DFT results

## second transition state in the aqueous oxidation of the Ga-As bond of Ga(OH)$_{2}$(H$_{2}$O)-AsH$_{2}$ (a cluster model of GaAs) by H$_{2}$O$_{2}$, 3 further explicit waters, etchant at 1 mol/L, multistep oxidation; at this point: Ga-O forms, As-O forms, Ga-As breaks and O-O breaks
B3LYP-D4/C-PCM results
Ga–As distance to the leaving group: 2.471 Å
unsigned wavenumber of the imaginary mode: 498 cm⁻¹
length of the forming Ga–O bond: 3.133 Å
forming bond–leaving group bond angle: 111 deg